Computed values

## (011)-oriented LaBSe3 surface [P21/c, no. 14]
r2SCAN+rVV10 results
surface energy per unit area: 0.5 J/m²

## (111)-oriented CsFeC3N3 surface [Fm-3m, no. 225], non-spin-polarized
r2SCAN+rVV10 results
surface energy per unit area: 1.2 J/m²

## LiPb2Se6 [I4/mcm], (001) surface, another cut
r2SCAN+rVV10 results
surface energy per unit area: 0.4 J/m²

## Na2Au [I4/mcm], (110) surface
DFT-PBE results
surface energy per unit area: 0.3 J/m²

## (101)-oriented cotunnite-type TaON surface
DFT (r2SCAN) results
surface energy per unit area: 1.0 J/m²

## (011)-oriented Pd2Ba surface [Imma, no. 74]
r2SCAN+rVV10 results
surface energy per unit area: 0.7 J/m²

## (311)-oriented IrCoNa2S4 surface [C2/m, no. 12], non-spin-polarized
r2SCAN+rVV10 results
surface energy per unit area: 0.9 J/m²

## (110)-oriented L21 InCu2Y surface
DFT-PBE results
surface energy per unit area: 1.2 J/m²

## (001)-oriented Th2Ge2As surface [I4/mmm, no. 139]
r2SCAN+rVV10 results
surface energy per unit area: 0.8 J/m²

## (011)-oriented BaSiH2 surface [Pnma, no. 62]
r2SCAN+rVV10 results
surface energy per unit area: 0.7 J/m²

## (0001)-oriented Ti2ScAs3Se6 surface [P-31m, no. 162]
DFT (r2SCAN) results
surface energy per unit area: 0.1 J/m²

## (10-1)-oriented BaSeS surface [Cc, no. 9]
r2SCAN+rVV10 results
surface energy per unit area: 0.3 J/m²

## (11-20)-oriented SrSi2 surface [P-3m1, no. 164]
DFT-PBE results
surface energy per unit area: 0.6 J/m²

## (01-11)-oriented brucite-type ZnO2H2 surface
r2SCAN+rVV10 results
surface energy per unit area: 0.5 J/m²

## (001)-oriented Au2Ca3Si2 surface [Imm2, no. 44]
DFT (r2SCAN) results
surface energy per unit area: 0.6 J/m²

## (011)-oriented GeI2 surface [Pmmn, no. 59]
r2SCAN+D4 results
remark: perhaps lowered by a distortion
surface energy per unit area: 0.1 J/m²

## (001)-oriented Ga2Sc2Ba surface [I4/mmm, no. 139]
DFT-PBE results
surface energy per unit area: 0.7 J/m²

## (110)-oriented TlLa2 surface [I4/mmm, no. 139]
DFT-PBE results
surface energy per unit area: 0.6 J/m²

## (10-13)-oriented LaB2N3 surface [P63/mcm, no. 193]
r2SCAN+rVV10 results
remark: may be polar
surface energy per unit area: 1.8 J/m²

## (2-1-16)-oriented Pt2Er3 surface [R-3, no. 148]
DFT (r2SCAN) results
surface energy per unit area: 1.2 J/m²

## Tl2Cd2O3 [C2/m], (110) surface
r2SCAN+rVV10 results
remark: perhaps lowered by a distortion
surface energy per unit area: 0.5 J/m²

## (112)-oriented Sr5Ge3 surface [I4/mcm, no. 140], same facet, different termination
DFT-PBE results
surface energy per unit area: 0.6 J/m²

## (101)-oriented PtNiSi surface [Pnma, no. 62], non-spin-polarized
DFT (r2SCAN) results
surface energy per unit area: 1.7 J/m²

## BiSCl [P21/m], (100) surface
r2SCAN+rVV10 results
surface energy per unit area: 0.2 J/m²

## (001)-oriented Pt2CsGe2 surface [Fmmm, no. 69], same facet, different termination
DFT-PBE results
surface energy per unit area: 0.4 J/m²

## RuH [Fm-3m], (111) surface
r2SCAN+rVV10 results
surface energy per unit area: 2.2 J/m²

## (20-21)-oriented Pt5Ba surface [P6/mmm, no. 191]
DFT (r2SCAN) results
surface energy per unit area: 1.5 J/m²

## (100)-oriented rock-salt SnAs surface
DFT-PBE results
surface energy per unit area: 0.3 J/m²

## (001)-oriented InPtCl7 surface [C222, no. 21]
r2SCAN+rVV10 results
surface energy per unit area: 0.1 J/m²

## (0001)-oriented PtBa2 surface [R-3m, no. 166]
DFT (r2SCAN) results
surface energy per unit area: 0.2 J/m²

## (001)-oriented CdBr surface [I4/mmm, no. 139]
r2SCAN+rVV10 results
surface energy per unit area: 0.1 J/m²

## (211)-oriented PbHg2Au2 surface [I4/mmm, no. 139]
DFT (r2SCAN) results
surface energy per unit area: 0.3 J/m²